Computed values

1. BiLi₆H₂I in P6₃/mmc, #194: a fit to the RPA's screening (on r2SCAN's bands) screening wave vector 1.11 Å⁻¹
2. M'-YTaO4 in P2/c: a fit to the RPA's screening (on r2SCAN's bands) screening wave vector 1.46 Å⁻¹
3. CdTl₂F₄ in I4/mmm, #139: a fit to the RPA's screening (on r2SCAN's bands) screening wave vector 1.26 Å⁻¹
4. BiKClF₆ in Cm, #8: a fit to the RPA's screening (on r2SCAN's bands) screening wave vector 1.30 Å⁻¹
5. Tl₂SeCl₆ in Fm3̄m, #225: a fit to the RPA's screening (on r2SCAN's bands) screening wave vector 1.24 Å⁻¹
6. KInS2 in R-3m: a fit to the RPA's screening (on r2SCAN's bands) screening wave vector 1.25 Å⁻¹
7. MgRaRb₂Br₆ in Fm3̄m, #225: a fit to the RPA's screening (on r2SCAN's bands) screening wave vector 1.15 Å⁻¹
8. CsZnSb in P63/mmc: a fit to the RPA's screening (on r2SCAN's bands) screening wave vector 1.09 Å⁻¹
9. Zn₃LuCsSe₅ in R3m, #160: a fit to the RPA's screening (on r2SCAN's bands) screening wave vector 1.22 Å⁻¹
10. CsSiI₃ in R3m, #160: a fit to the RPA's screening (on r2SCAN's bands) screening wave vector 1.07 Å⁻¹
11. CaCl2 in P-62m: a fit to the RPA's screening (on r2SCAN's bands) screening wave vector 1.35 Å⁻¹
12. LuTlSe₂ in R3̄m, #166: a fit to the RPA's screening (on r2SCAN's bands) screening wave vector 1.23 Å⁻¹
13. Mg2ZnP2 in P-3m1: a fit to the RPA's screening (on r2SCAN's bands) screening wave vector 1.22 Å⁻¹
14. MgAl₂H₈ (magnesium alanate) in P2, #3: a fit to the RPA's screening (on r2SCAN's bands) screening wave vector 1.19 Å⁻¹
15. AcCsSiS₄ in P2₁2₁2₁, #19: a fit to the RPA's screening (on r2SCAN's bands) screening wave vector 1.24 Å⁻¹
16. K₂P₃ in Fmmm, #69: a fit to the RPA's screening (on r2SCAN's bands) screening wave vector 1.16 Å⁻¹
17. demicheleite-(Cl) (bismuth sulfochloride): a fit to the RPA's screening (on r2SCAN's bands) screening wave vector 1.23 Å⁻¹
18. KBePO₄ (potassium beryllium phosphate) in Pna2₁, #33: a fit to the RPA's screening (on r2SCAN's bands) screening wave vector 1.43 Å⁻¹
19. NaBeP in P4/nmm: a fit to the RPA's screening (on r2SCAN's bands) screening wave vector 1.21 Å⁻¹
20. Li₂BeH₄ (lithium tetrahydroberyllate) in R3̄, #148: a fit to the RPA's screening (on r2SCAN's bands) screening wave vector 1.05 Å⁻¹
21. PbLi₂GeS₄ in I4̄2m, #121: a fit to the RPA's screening (on r2SCAN's bands) screening wave vector 1.20 Å⁻¹
22. InMgKSb₂ in I4̄m2, #119: a fit to the RPA's screening (on r2SCAN's bands) screening wave vector 1.10 Å⁻¹
23. CaB₂S₄ in I4̄, #82: a fit to the RPA's screening (on r2SCAN's bands) screening wave vector 1.31 Å⁻¹
24. Li₃Al₂H₁₂B in Pnma, #62: a fit to the RPA's screening (on r2SCAN's bands) screening wave vector 1.11 Å⁻¹
25. LiBF₄ (lithium tetrafluoroborate) in Cmcm, #63: a fit to the RPA's screening (on r2SCAN's bands) screening wave vector 1.53 Å⁻¹
26. ZnS2O7 in P21: a fit to the RPA's screening (on r2SCAN's bands) screening wave vector 1.39 Å⁻¹
27. Zn₂CuCa₂P₃ in P6₃/mmc, #194: a fit to the RPA's screening (on r2SCAN's bands) screening wave vector 1.28 Å⁻¹
28. KBaNbO4 in C2/m: a fit to the RPA's screening (on r2SCAN's bands) screening wave vector 1.34 Å⁻¹
29. BiTlCs₂F₆ in Fm3̄m, #225: a fit to the RPA's screening (on r2SCAN's bands) screening wave vector 1.23 Å⁻¹
30. Na3As in Fm-3m: a fit to the RPA's screening (on r2SCAN's bands) screening wave vector 1.03 Å⁻¹
31. InTlCl₂ in Fm3̄m, #225: a fit to the RPA's screening (on r2SCAN's bands) screening wave vector 1.21 Å⁻¹
32. InGaS2 in P63mc: a fit to the RPA's screening (on r2SCAN's bands) screening wave vector 1.22 Å⁻¹